Rh1 Sc8 Zn2 (C2/m); r2SCAN; elastic stiffness constant C44 48.7 GPa; elastic stiffness constant C55 14.1 GPa; elastic stiffness constant C66 47.7 GPa; elastic stiffness constant C15 -0.8 GPa; elastic stiffness constant C25 1.3 GPa; elastic stiffness constant C35 -2.2 GPa
Ba1 Pd1 Sb2 Zn1 (P4/nmm); r2SCAN+rVV10; CIE L* 69; CIE a* 6; b* (CIELAB color) -7; CIE 1976 a,b chroma 9
Ca6 Fe1 N5 (P63/mcm); r2SCAN; convex hull distance ΔE_hull 0.0 meV atom⁻¹; cohesive energy (E_coh) 4.38 eV per atom; density 2.99 g cm⁻³
La1 Rh3 Zn2 (P6/mmm); r2SCAN; unscreened free-carrier plasma energy ħω_p 4.35 eV; minimum Drude plasma frequency over polarization directions 3.56 eV; first (lowest) plasmon energy 8.14 eV; plasmonic figure of merit −ε′/ε″ at 633 nm 0.51; solar absorptance αs (opaque) 36 %; daylight transmission at 10 nm thickness 29 %
CsHgIBr2 (P21/m); r2SCAN+rVV10; average Bader charge of Cs 0.84 e; average Bader charge of Hg 0.57 e; average Bader charge of I -0.33 e; average Bader charge of Br -0.54 e
Br6 Mn1 Na3 (C2/c); r2SCAN+U+rVV10; minimum manganese–bromine bond distance d_min 2.49 angstrom; minimum sodium–bromine bond distance d_min 2.83 angstrom
As1 F6 Rb1 (R-3); r2SCAN; minimum arsenic–fluorine bond distance d_min 1.74 angstrom; minimum rubidium–fluorine bond distance d_min 2.96 angstrom
Bi1 Cl5 La4 (C2/m); r2SCAN+rVV10; total magnetic moment per atom 0.00 Bohr magnetons per atom